Computed values

[r2SCAN] MgCu₂P₂O₈ (space group C2, no. 5), neutral oxygen vacancy (site 2 of 4), 52-atom cell: maximum host-atom displacement Δr_max = 0.467 Å
[PBEsol] 4H-Ag, chromium on a lattice site (site 2 of 2), 1 in 36: density of states within about 0.4 eV of the Fermi energy = 0.303 states/eV per atom, DOS spin polarization near EF = 3.98 %, net spin magnetization integrated over the cell = 4.513 μ_B, maximum site-projected spin moment = 3.882 μ_B
[MACE-MPA-0 (machine-learned potential)] CrCuAl₂ (space group P4/mmm, no. 123), vanadium at the chromium position, 1 in 8: substitutional energy = -0.26 eV
[r2SCAN] BaO3 (space group Aea2): formation energy = -1.52 eV atom⁻¹
[LDA] AlP₃ (space group R-3m, no. 166) (remark: doubtful: it includes the strain energy of another functional's geometry): formation energy = -0.26 eV atom⁻¹
[HSE06] Ag₅F₄Br (space group I4/m, no. 87): volume per atom = 17.2 Å^3/atom
[r2SCAN+rVV10] orthorhombic Cu₂ZnSiSe₄, arsenic at the zinc position, 1 in 4: calculated largest gap near EF = 0.531 eV, calculated HOMO-LUMO gap = 0.531 eV; vs experimental value: undoped Cu2ZnSiSe4 (wurtz-stannite, Pmn21): band gap = 2.2 eV (indirect, E parallel to c, extrapolated to 0 K)
[HSE06] CsRbPtC2 (space group P3m1) (remark: doubtful): harmonic average of the effective mass of holes over crystal directions = 0.419 m_0
[r2SCAN+rVV10] CaPbO₃ (space group Pnma, no. 62), (100)-oriented surface, 5.9 Å film: surface energy = 1.23 J/m^2
[PBEsol] ordered Cd₀.₈Hg₀.₂S₀.₆Se₀.₄ (space group R3m, no. 160), (010)-oriented surface, 6.3 Å film: calculated minimum direct band gap = 1.427 eV
[LDA] ordered AlP₀.₂₅As₀.₂₅Sb₀.₅ (space group I-4, no. 82), neutral antimony vacancy (site 2 of 2), 40-atom cell (remark: doubtful: the moment doesn't fit the electron count, so bands are partly filled on this k-mesh): net spin magnetization integrated over the cell = 0.712 μ_B, maximum site-projected spin moment = 0.025 μ_B
[r2SCAN] AgAlO2 (space group Pna21), Nb substituting for Al, 1 in 8 (remark: doubtful): substitutional energy = 2.19 eV
[r2SCAN] Ga₃AlBAs₅ (space group Imm2, no. 44): formation energy = -0.30 eV atom⁻¹
[GFN1-xTB (tight binding)] ordered TiMoS₀.₅Se₃.₅ (space group P3m1, no. 156), neutral titanium vacancy (site 2 of 2), 36-atom cell (remark: doubtful: the cells may differ in a second way, such as a distortion that only some of them made, so their differences needn't come from the stated change): density of states within about 0.4 eV of the Fermi energy = 0.600 states/eV per atom
[r2SCAN] pyrite-type PdN₂, antimony at the palladium position, 1 in 8 (remark: doubtful: the k-mesh, or the interpolation on it, may be too coarse): unit cell dimension a = 4.958 Å, ⟨d⟩ from the doped site to its 6 NNs = 2.219 Å, relative variation of the volume per atom = -5.364 %
[PBEsol] HfMoSb (space group I4/mmm, no. 139): formation energy = -0.33 eV atom⁻¹
[r2SCAN+SOC] Ga3AlN2P2 (space group R3m), (11-20) surface, 3.5 Å film (remark: doubtful: it includes the strain energy of another functional's geometry): surface energy = 0.46 J/m^2
[PET-OMAD-S (machine-learned potential)] ordered Cs₀.₅Rb₀.₅PbBi (space group Imm2, no. 44), (010)-oriented surface, 10.5 Å film: surface energy = 0.19 J/m^2
[SevenNet-0 (machine-learned potential)] Mg₅Pd₆Sn (space group P2/m, no. 10) (remark: doubtful; without LO-TO splitting): highest phonon wavenumber at q = 0 (without LO–TO splitting) = 273 1/cm
[PBEsol] ScTaO4 (space group I41/a): static dielectric constant κ = 66.3
[PET-OMat-S (machine-learned potential)] Ca₂Pd₃Ag (space group R-3m, no. 166): G_Hill = 34.82 GPa, VRH Young's modulus = 91.73 GPa, stiffness matrix element C11 = 136.0 GPa, stiffness matrix element C12 = 57.74 GPa, stiffness matrix element C13 = 54.99 GPa, stiffness matrix element C33 = 146.1 GPa
[r2SCAN+rVV10] RhCo₂Pt (space group I-4m2, no. 119): volume per atom = 12.9 Å^3/atom
[PBEsol+SOC] V₄Mo₂MnFe (space group Pmm2, no. 25) (remark: doubtful: the average over energy may be far from the value at the Fermi level itself, and can even change the other way): density of states within about 0.4 eV of the Fermi energy = 0.767 states/eV per atom
[r2SCAN+SOC] ordered Hf₀.₅Ti₁.₅Cu (space group P4mm, no. 99), (110)-oriented surface, 4.2 Å film: work function Φ = 4.04 eV